Calculated properties

monoclinic YBiIrSe5 (P2_1/m, no. 11) by r²SCAN+rVV10 → calculated band gap 0.28 eV
FeSi3P5 (P1) by r²SCAN+rVV10 → calculated band gap 0.33 eV
YMo2N5 (P-1) by r²SCAN → calculated band gap 0.00 eV
trigonal KLiNb2O4 (P-3m1, no. 164) by HSE06 → calculated band gap 2.34 eV
rhombohedral Bi3SbTe4Se2 (R-3m, no. 166) by r²SCAN+rVV10 → calculated band gap 0.40 eV
MgSe (P4/nmm) by DD-RSH-CAM with spin-orbit coupling → calculated band gap 3.75 eV; vs experiment: MgSe (zinc blende, F-43m): band gap = 4.05 eV (300 K)
orthorhombic CuZn2GaS4 (P222_1, no. 17), NM calculation by r²SCAN+rVV10 → calculated band gap 1.41 eV
monoclinic AlSn2Se5F (C2/m, no. 12) by r²SCAN+rVV10 → calculated band gap 0.00 eV